Calculated properties

Compound, Symmetry, Theory, Unit-cell edge length a [Å], Lattice constant b [Å], Cell parameter along the c axis [Å]
Si₄C₃Ge, #38, r2SCAN, 3.206, 6.661, 9.442